MgAlInSnO6 in R3 by r²SCAN => E_f -2.45 eV per atom
SrPbCu4O6 in C2/m by MACE-MPA-0 (machine-learned potential) => E_f -1.13 eV per atom
Pb2Hg2SeS3 in P3m1 by PET-MAD-S 1.6 (machine-learned potential) => E_f -0.43 eV per atom
CaY2Au3 in P4/mmm by optB88-vdW (remark: doubtful: it includes the strain energy of another functional's geometry) => E_f -0.94 eV per atom
Sc2Ni3Zn in P6_3/mmc by r2SCAN+rVV10 => E_f -0.49 eV per atom
Rb2CuAuBr6 in I4/mmm by TPSS (remark: doubtful: it includes the strain energy of another functional's geometry) => E_f -0.93 eV per atom
BiTeS2O in P4/nmm by r2SCAN+rVV10 => E_f -0.60 eV per atom
PtCu3Zn in C2/m by GGA-PBEsol => E_f -0.18 eV per atom
Mg2TiGeN4 in Pmn2_1 by LDA (remark: doubtful: it includes the strain energy of another functional's geometry) => E_f -1.15 eV per atom
MgZrPtAg in F-43m by BLYP (remark: doubtful: it includes the strain energy of another functional's geometry) => E_f -0.63 eV per atom
Be6SeS5 in P31m by PET-OMat-S+D3(BJ) (machine-learned potential) => E_f -0.97 eV per atom
NbTi2TeSe5 in Cm by r2SCAN+rVV10 => E_f -1.10 eV per atom